We ran DFT-PBEsol on orthorhombic CrAlF₅ in Immm, #71 (with the lattice vectors of CrGaF₅) and found that its average nearest-neighbor distance ⟨d_NN⟩ is 1.870 Å and its average distance from the Al site to its 6 nearest neighbors is 1.861 Å.

When cubic BaTiO3 in Pm-3m is calculated with DFT-PBE, the lowest optical-branch frequency at the BZ center (negative for an imaginary mode) is -236.1 1/cm.

We ran DFT-PBE on CoCrGe2 in P21 (-1% uniaxial strain along [001]) and found that its magnetic moment is 0.22 μB/atom.

We ran DFT-PBEsol on a 2D form of vanadium(IV) telluride (with the lattice vectors of MoTe₂) and found that its average nearest-neighbor distance ⟨d_NN⟩ is 2.672 Å, its z_max − z_min of the atomic positions is 3.521 Å and its average distance from the V site to its 6 nearest neighbors is 2.672 Å.

We ran DFT-PBE on monoclinic Mg₂ZnO₃ in C2/m, #12 (-0.75% equibiaxial strain in (001)) and found that its electron effective mass m* is 0.29 m_e.

When Ge3Si in C2/m is calculated with GFN1-xTB (tight binding) (remark: without LO-TO splitting), the ω_max(Γ) is 384 1/cm.

We ran GFN1-xTB (tight binding) on WMo2ReS8 in P-6m2 (remark: doubtful: it relaxed to a cell whose proportions differ from the given one's by over 8%; without LO-TO splitting) and found that its ω_max(Γ) is 438 1/cm.

We ran DFT-PBEsol on cubic TaW in Pm3̄m, #221 and found that its bulk modulus K is 265 GPa.

When brunogeierite (iron(II) orthogermanate) is calculated with optB88-vdW, the magnetic moment is 1.14 μB/atom.

We ran DFT-PBEsol on cubic barium indium tantalate in Fm3̄m, #225 and found that its formation energy is -2.81 eV/atom.

We ran PBEsol+D3(BJ) on trigonal InGaAs₂ in P3m1, #156 (-3% equibiaxial strain in (101̄0)) and found that its E_strain is 18.05 meV atom⁻¹ and its average in-plane stress (σ_xx + σ_yy)/2 (tensile > 0) is -3.969 GPa.

We ran DFT-PBE on tetragonal lanthanum strontium aluminate in I4mm, #107 and found that its formation energy is -3.25 eV/atom.